Task: estimate the r2SCAN meta-GGA result for trigonal Al2AsSb [P3m1, No. 156].
Answer: calculated band gap 0.75 eV

Q: What does AM05 give for tetragonal CdMgO2 [P4/mmm, No. 123]?
A: The calculated band gap is 0.33 eV.

Q: What does GLLB-SC give for the (11-20) trigonal ClMg2P surface [P3m1, No. 156] (7.9 Å thick film)?
A: The calculated band gap is 3.80 eV.

Q: What does DFT (PBEsol) give for orthorhombic Cd3SeTe3Zn [Amm2, No. 38]?
A: The calculated band gap is 0.57 eV.

Task: estimate the r2SCAN meta-GGA result for Ca2Sn2SiGeO10 [C2].
Answer: calculated band gap 3.77 eV

Q: What does rev-vdW-DF2 give for an atomically thin sheet of orthorhombic InI (indium(I) iodide) [Cmcm, No. 63] (layer count 3)?
A: The calculated band gap is 1.53 eV.

Q: What does DFT (PBE) give for γ-tellurium dioxide [P212121, No. 19]?
A: The calculated band gap is 2.86 eV.
Experiment gives TeO2 (α, P41212) an optical gap of 3.75 eV.

Task: estimate the DFT (PBE) result for a film, in (010) orientation, of CaSb2 (calcium diantimonide) (approximately 9 Å thick, with Ba on the outermost Ca sites).
Answer: calculated band gap 0.00 eV

Q: What does HSE06 hybrid DFT give for an atomically thin sheet of Pb4S3Se?
A: The calculated band gap is 2.74 eV.

Q: What does DFT (PBE) give for rhombohedral CdS4TeZn4 [R3m, No. 160] (remark: doubtful: the gap is so narrow that the bands may be crossed or inverted)?
A: The calculated band gap is 0.11 eV.

Q: What does DFT (PBE) give for the (0001) β-germanium nitride surface (6.2 Å thick film)?
A: The calculated band gap is 1.01 eV.

Q: What does HSE06@PBE give for the (100) surface of B3N2P [Imm2] (5.5 Å film)?
A: The calculated band gap is 2.76 eV.

Task: estimate the rev-vdW-DF2 result for an atomically thin sheet of monoclinic In4S2SeTe [Cm, No. 8] (layer count 2).
Answer: calculated band gap 0.97 eV

Task: estimate the DFT (PBEsol) result for the (001) surface of VO2 [Pnma] (16.8 Å film).
Answer: calculated band gap 0.00 eV
In the lab, bulk VO2 (monoclinic, P21/c) shows a band gap of 0.7 eV (low-temperature semiconducting phase).

Task: estimate the DFT (PBEsol) result for the (10-11) hexagonal-diamond germanium surface [P63/mmc, No. 194] (H-terminated 10.7 Å slab).
Answer: calculated band gap 0.61 eV

Task: estimate the DFT (PBE) result for monoclinic Al6As3NP2 [Cm, No. 8].
Answer: calculated band gap 0.37 eV

Q: What does HSE06 hybrid DFT give for orthorhombic HfO8Ti2Zr [Amm2, No. 38]?
A: The calculated band gap is 3.95 eV.

Task: estimate the DFT (PBEsol) result for monoclinic KOTl [C2/m, No. 12].
Answer: calculated band gap 1.09 eV

Q: What does DFT (PBEsol) give for a sheet of Mo2WSe3Te3?
A: The calculated band gap is 1.37 eV.

Task: estimate the DFT (PBEsol) result for an atomically thin sheet of GaIn5Se2Te4.
Answer: calculated band gap 1.51 eV

Q: What does DFT (PBEsol) give for a (110) film of GaSb (about 9 Å thick, with Bi for the outermost Sb)?
A: The calculated band gap is 0.27 eV.

Q: What does HSE06@PBE give for monoclinic GeHfO6Si [P2, No. 3]?
A: The calculated band gap is 6.10 eV.

Task: estimate the HSE06@PBE result for an atomically thin sheet of rhombohedral In2SSe [R3m, No. 160] (layer count 2).
Answer: calculated band gap 1.85 eV

Q: What does HSE06 hybrid DFT give for an atomically thin sheet of rhombohedral C (carbon) [R-3m, No. 166] (layer count 3)?
A: The calculated band gap is 0.00 eV.
When C (graphene) is measured, the band gap is 0.5 eV (monolayer, film, epitaxial layer periodically bonded to SiC substrate, grown at 1360 C; not free-standing graphene, angle-resolved photoemission).

Task: estimate the DFT-LDA result for the (010) orthorhombic CN2NbZr2 surface [Imm2, No. 44] (9.1 Å thick film).
Answer: calculated band gap 0.00 eV

Q: What does PBEsol+D3(BJ) give for In2CTe [R3m]?
A: The calculated band gap is 0.00 eV.

Task: estimate the HSE03 result for a sheet of HfSnS2Se2 [Pm] (1 layer).
Answer: calculated band gap 0.00 eV

Task: estimate the PBEsol+D3(BJ) result for rhombohedral SSb2Te2 [R3m, No. 160] (remark: doubtful: the k-points may have missed a band edge, or a crossing of bands).
Answer: calculated band gap 0.43 eV

Task: estimate the RPBE result for monoclinic Ge2Li2O6Zn [P2, No. 3].
Answer: calculated band gap 2.62 eV

Q: What does DFT-LDA give for an atomically thin sheet of hexagonal MoSeTe [P63mc, No. 186] (1 monolayer)?
A: The calculated band gap is 1.40 eV.

Task: estimate the r²SCAN+D4 result for wurtzite mercury telluride [P63mc, No. 186].
Answer: calculated band gap 0.00 eV
In the lab, HgTe (zincblende, F-43m) shows a band gap of 0.0 eV (298 K, zero-gap, direct).

Q: What does HSE06 hybrid DFT give for orthorhombic CdHgMgSe4Zn [Aem2, No. 39]?
A: The calculated band gap is 1.54 eV.